Calculated properties

crystal & case & theory & remark & log10 of the fractional coverage of physisorbed or chemisorbed intact molecules in equilibrium with the gas at 250 °C, not counting reactions \\
\hline
α-cristobalite SiO2(101) with 4.9 NH2 per nm² & MoCl5 adsorbed, 1.63 nm² cell, gas at 10 Pa & transition-state theory on HSE06-D3(BJ)//r2SCAN+rVV10 & not checked against measurements; the slab has a lower form; the surface is metastable, as it has a lower form & 0.0 \\
β-Si3N4(0001) with 6.0 OH and 6.0 NH per nm² & HfCl4 adsorbed on a full inhibitor layer of bis(dimethylamino)dimethylsilane (bound by SiMe2(NMe2)2 + H* → SiC4H12N* + C2H7N; 2.0 per nm²), 1.50 nm² cell, gas at 10 Pa & transition-state theory on optB88-vdW//r2SCAN+rVV10 & not checked against measurements; the slab has a lower form; with estimated vibrations & -5.8 \\